Computed values

Vac_{Ge}^{0} in GeSi2N4 (P21/m) (28-atom cell) was studied in DFT (PBE), where its mean outward shift of the defect site's first shell of neighbours equals 0.090 Å and its largest shift of a host atom equals 0.147 Å.
Vac_{W}^{0} (site 1 of 2) in WC (R3m) (28-atom cell) was studied in rev-vdW-DF2, where its mean outward shift of the defect site's first shell of neighbours equals 0.055 Å and its largest shift of a host atom equals 0.156 Å.
A neutral Si vacancy in tetragonal WSi2 (I4/mmm) (27-atom cell) was studied in DFT (PBE), where its mean outward shift of the defect site's first shell of neighbours equals -0.012 Å and its largest shift of a host atom equals 0.135 Å.
Vac_{B}^{0} (site 3 of 4) in CrWB8 (C2/m) (30-atom cell) was studied in DFT (PBEsol), where its mean outward shift of the defect site's first shell of neighbours equals 0.037 Å and its largest shift of a host atom equals 0.198 Å.
Vac_{O}^{0} (site 1 of 5) in NbTaO5 (Pm) (28-atom cell) was studied in DFT (PBE), where its mean outward shift of the defect site's first shell of neighbours equals 0.098 Å and its largest shift of a host atom equals 0.240 Å.
Within DFT (PBE), Vac_{Zn}^{0} (site 2 of 4) in Zn4Cd4STe7 (P1) (32-atom cell) is found to have a mean outward shift of the defect site's first shell of neighbours of 0.022 Å and a largest shift of a host atom of 0.261 Å.
Within DFT (PBE), Pb_{Fe}^{0} (site 2 of 2) in ZrFe2PbO6 (R3) (30-atom cell) (remark: not the ground state) is found to have a mean outward shift of the defect site's first shell of neighbours of 0.444 Å and a largest shift of a host atom of 0.455 Å.
Vac_{Si}^{0} (site 1 of 2) in ThHfSi2O8 (I-4m2) (36-atom cell) was studied in r2SCAN meta-GGA, where its mean outward shift of the defect site's first shell of neighbours equals -0.236 Å and its largest shift of a host atom equals 0.566 Å.
Vac_{Cl}^{0} in PdCs2Cl4 (P4/mmm) (28-atom cell) was studied in DFT (PBEsol), where its mean outward shift of the defect site's first shell of neighbours equals 0.192 Å and its largest shift of a host atom equals 0.302 Å.
Within r2SCAN meta-GGA, a neutral C vacancy (site 1 of 2) in Ta6C2N (P312) (27-atom cell) is found to have a mean outward shift of the defect site's first shell of neighbours of -0.007 Å and a largest shift of a host atom of 0.031 Å.
Vac_{Cr}^{0} in CrAuO2 (R-3m) (28-atom cell) was studied in DFT (PBE), where its mean outward shift of the defect site's first shell of neighbours equals 0.241 Å and its largest shift of a host atom equals 0.262 Å.
Within DFT (PBEsol), Vac_{Ti}^{0} (next to 3 C and 3 N) in Ti2CN (P-1) (32-atom cell) is found to have a mean outward shift of the defect site's first shell of neighbours of 0.070 Å and a largest shift of a host atom of 0.103 Å.
Within rev-vdW-DF2, a neutral O vacancy (site 4 of 6) in MgSnO2 (Pm) (24-atom cell) is found to have a mean outward shift of the defect site's first shell of neighbours of -0.047 Å and a largest shift of a host atom of 0.310 Å.
Within DFT (PBE), a neutral C vacancy in CSi9 (I-4m2) (50-atom cell) is found to have a mean outward shift of the defect site's first shell of neighbours of 0.304 Å and a largest shift of a host atom of 0.360 Å.
Se_{Te}^{0} in MoWSe3Te (P3m1) (24-atom cell) was studied in r2SCAN+D3(BJ), where its mean outward shift of the defect site's first shell of neighbours equals -0.033 Å and its largest shift of a host atom equals 0.034 Å.
Within DFT (PBE), Vac_{Sb}^{0} in Al2SbAs (P-4m2) (32-atom cell) is found to have a mean outward shift of the defect site's first shell of neighbours of -0.449 Å and a largest shift of a host atom of 0.645 Å.
Within DFT (PBE), Vac_{N}^{0} in NiN2O6 (Pa-3) (36-atom cell) is found to have a mean outward shift of the defect site's first shell of neighbours of -0.362 Å and a largest shift of a host atom of 1.217 Å.
Within PBE+D3(BJ), Vac_{Te}^{0} (site 3 of 6) in BiSb3Te6 (Cm) (30-atom cell) is found to have a mean outward shift of the defect site's first shell of neighbours of -0.165 Å and a largest shift of a host atom of 0.387 Å.
Within DFT (PBEsol), a neutral P-on-Al antisite in AlP (Imm2) (under -1% of biaxial strain in the (110) plane, 32-atom cell) is found to have a mean outward shift of the defect site's first shell of neighbours of 0.003 Å and a largest shift of a host atom of 0.062 Å.
Within DFT (PBE), Al_{P}^{0} in Al2NP (Cm) (under -2.25% of biaxial strain in the (10-10) plane (on the ordered crystal's own axes), 32-atom cell) is found to have a mean outward shift of the defect site's first shell of neighbours of -0.122 Å and a largest shift of a host atom of 0.765 Å.
A neutral C vacancy (site 6 of 6) in TaSiC2 (P3m1) (36-atom cell) was studied in DFT (PBE), where its mean outward shift of the defect site's first shell of neighbours equals 0.018 Å and its largest shift of a host atom equals 0.584 Å.
Within DFT (PBEsol), Vac_{Si}^{0} (site 3 of 7) in SnSi7 (P3m1) (32-atom cell) is found to have a mean outward shift of the defect site's first shell of neighbours of -0.216 Å and a largest shift of a host atom of 0.361 Å.
Vac_{O}^{0} (next to 1 Ge, 1 Si and 1 Sn) in SnGeSi2O8 (Cmm2) (24-atom cell) was studied in DFT (PBEsol), where its mean outward shift of the defect site's first shell of neighbours equals -0.085 Å and its largest shift of a host atom equals 0.431 Å.
Within DFT (PBEsol), Vac_{Si}^{0} in TaHfSi (Pnma) (24-atom cell) is found to have a mean outward shift of the defect site's first shell of neighbours of -0.011 Å and a largest shift of a host atom of 0.117 Å.
Within DFT (PBE), Bi_{V}^{0} in VBiMg2O6 (Pnma) (40-atom cell) is found to have a mean outward shift of the defect site's first shell of neighbours of 0.213 Å and a largest shift of a host atom of 0.661 Å.
Within DFT (PBEsol), Vac_{Ba}^{0} in TaTiBa2O6 (P4/mmm) (30-atom cell) is found to have a mean outward shift of the defect site's first shell of neighbours of 0.036 Å and a largest shift of a host atom of 0.157 Å.
Within DFT-LDA, Sr_{Ti}^{0} in cubic TiSrO3 (Pm-3m) (35-atom cell) is found to have a mean outward shift of the defect site's first shell of neighbours of 0.224 Å and a largest shift of a host atom of 0.524 Å.
Ga_{Al}^{0} (site 2 of 3) in AlGaN2 (P3m1) (48-atom cell) was studied in DFT (PBE), where its mean outward shift of the defect site's first shell of neighbours equals 0.050 Å and its largest shift of a host atom equals 0.062 Å.
Vac_{As}^{0} in CuAu-ordered AlInAs2 (32-atom cell) was studied in DFT (PBEsol), where its mean outward shift of the defect site's first shell of neighbours equals -0.202 Å and its largest shift of a host atom equals 0.562 Å.
Within DFT (PBEsol), Vac_{O}^{0} (4-fold site) in A-La2O3 (30-atom cell) is found to have a mean outward shift of the defect site's first shell of neighbours of 0.071 Å and a largest shift of a host atom of 0.120 Å.
Within DFT (PBE), a neutral Zn vacancy (site 1 of 2) in Mg3CdZn2O6 (Cm) (36-atom cell) is found to have a mean outward shift of the defect site's first shell of neighbours of 0.232 Å and a largest shift of a host atom of 0.331 Å.
Vac_{Ni}^{0} in half-Heusler MnNiSb (F-43m) (24-atom cell) was studied in DFT (PBE), where its mean outward shift of the defect site's first shell of neighbours equals -0.056 Å and its largest shift of a host atom equals 0.074 Å.